DFT results

At the PBEsol level, Ce₂S₃O in Pn-3m (remark: doubtful: the cell and its end members may not have kept one structure) shows a mixing energy relative to CeO₂ and CeS₂ in the Fm-3m structure of 304.6 meV atom⁻¹.